DFT results

According to DFT-r2SCAN, La₂Si in C2/m has a volume of 30.4 Å³ per atom.
At the r²SCAN+U level, PuAgLiCl₆ in P-31c shows an electrons per atom (filled shells, Ag 4d) of 9.9, a band centre from the valence band top (filled shells, Ag 4d) of -1.41 eV, an electrons per atom (filled shells, Pu 6d) of 2.2, an electrons per atom (filled shells, Pu 5f) of 4.8, a band centre from the valence band top (filled shells, Pu 5f) of -2.06 eV and an electrons per atom (filled shells, Cl 3p) of 5.4.
At the DFT-r2SCAN level, BaSrAuGe3 in Fmmm shows an absorption of a small sphere in water (400 to 700 nm) of 12 μm²/μm³ and an absorption of a small sphere in water (700 to 1350 nm) of 6.5 μm²/μm³.
According to DFT-r2SCAN, 15R-ZnS in R3m has a bulk modulus of 78 GPa. In the lab, ZnS (zincblende, F-43m) shows a bulk modulus of 76 GPa.
At the DFT-r2SCAN level, BaSr3Ag in Cm shows a magnetic moment of 0.07 μB per atom.
According to DFT-r2SCAN, Al₂Cu₄TiHf in P4/mmm has a plasma frequency of 4.98 eV, a rms Fermi velocity of 6.20 ×10⁵ m/s, a resistivity times mean free path of 12.6 ×10⁻¹⁶ Ω m², a lowest plasma frequency of 4.88 eV, a highest plasma frequency of 5.16 eV and a resistivity times mean free path along best axis of 11.7 ×10⁻¹⁶ Ω m².
According to DFT-r2SCAN, RuLaAsO in P4/nmm has a bulk modulus of 104 GPa.
According to r²SCAN+rVV10, C₄H₁₄O₆P₂Sn in P2₁/c has a hole mass (at 2° from a) of 2.7 m_e and a hole mass (at 2° from the normal to the ab plane) of 16 m_e.
According to r²SCAN+U, Pu₂Br₄F in R-3m has a resistivity times mean free path along worst axis of 141 ×10⁻¹⁶ Ω m² and a spin polarisation of current of 100 %.
According to DFT-r2SCAN, Co₃MgSi₇ in R-3c has a states at the Fermi level per eV per atom of its element (Co 3d) of 0.28 and a states at the Fermi level per eV per atom of its element (Si 3p) of 0.18.
According to DFT-r2SCAN, IrMg₂Y in Pnma has an electrons per atom (filled shells, Y 4d) of 2.3, a band centre from the Fermi level (filled shells, Y 4d) of -2.22 eV, an electrons per atom (filled shells, Ir 5d) of 8.5 and a band centre from the Fermi level (filled shells, Ir 5d) of -2.47 eV.
According to DFT-r2SCAN, Au₃PtCa in Cmcm has an electrons per atom (filled shells, Pt 5d) of 9.2, a band centre from the Fermi level (filled shells, Pt 5d) of -2.94 eV, an electrons per atom (filled shells, Au 5d) of 9.8 and a band centre from the Fermi level (filled shells, Au 5d) of -4.45 eV.
According to DFT-r2SCAN, PtTiSi in Pnma has a sunlight absorbed by an opaque piece of 45 %, a daylight through a 10 nm film of 22 %, a width of hyperbolic range of 0.00 eV and a mean interband ε2 from 800 to 2500 nm of 34.
According to DFT-r2SCAN, Sn₂Nb₄Ta₅ in P-1 has a calculated band gap of 0.00 eV.
At the DFT-r2SCAN level, Np₂CaCs₃O₉ in P-3m1 shows a states at Fermi level with spin-orbit coupling of 0.74 per eV per atom.
According to r²SCAN+rVV10, C16H12CdO5 in P2/c has a formation energy of -0.34 eV per atom.
According to DFT-r2SCAN, AlCuPt in C2/m has an elastic constant (C11) of 270 GPa, an elastic constant (C12) of 168 GPa, an elastic constant (C13) of 132 GPa, an elastic constant (C22) of 243 GPa, an elastic constant (C23) of 128 GPa and an elastic constant (C33) of 279 GPa.
At the DFT-r2SCAN level, Ba8SrPt4 in C2/m shows an electrons per atom (filled shells, Ba 5p) of 6.0, a band centre from the Fermi level (filled shells, Ba 5p) of -14.12 eV, an electrons per atom (filled shells, Pt 5d) of 9.5 and a band centre from the Fermi level (filled shells, Pt 5d) of -2.88 eV.
According to DFT-r2SCAN, La3Si2O8Cl in C2/c has an elastic constant (C46) of -0.2 GPa.
At the DFT-r2SCAN level, Ga₆NiSr in P4/mmm shows an absorption of a small sphere in water (400 to 700 nm) of 12 μm²/μm³ and an absorption of a small sphere in water (700 to 1350 nm) of 6.0 μm²/μm³.
At the r²SCAN+rVV10 level, Nb₆YRbCl₁₈ in R3 shows a formation energy of -1.86 eV per atom.
At the DFT-r2SCAN level, ordered Hf₀.₅Zr₁.₅Pt in P4mm shows an electrons per atom (filled shells, Hf 5d) of 3.0, a band centre from the Fermi level (filled shells, Hf 5d) of -2.17 eV, an electrons per atom (filled shells, Zr 4d) of 3.0, a band centre from the Fermi level (filled shells, Zr 4d) of -1.99 eV, an electrons per atom (filled shells, Pt 5d) of 8.9 and a band centre from the Fermi level (filled shells, Pt 5d) of -4.05 eV.
At the DFT-r2SCAN level, Bi6ZnO4(AsO4)4 in P1 shows a distance to the next valence band of 0.02 eV.
According to DFT-r2SCAN, InNa₂K₃O₄ in P2₁/c has an electrons per atom (filled shells, K 3p) of 6.0, a band centre from the valence band top (filled shells, K 3p) of -12.72 eV, an electrons per atom (filled shells, In 5s) of 0.8, a band centre from the valence band top (filled shells, In 5s) of -5.38 eV, an electrons per atom (filled shells, In 5p) of 0.9 and a band centre from the valence band top (filled shells, In 5p) of -1.61 eV.